| Formula | Space group | Case | Method | Result |
|---|---|---|---|---|
| Ga2PSb | P3m1 | (11-20) surface, 6.1 Å film | r2SCAN meta-GGA | surface energy 0.53 J/m2 |
| TiIr₂Co₃Al₂ | P4̄m2 | - | r2SCAN meta-GGA | lattice constant a 4.188 Å; lattice constant c 5.905 Å |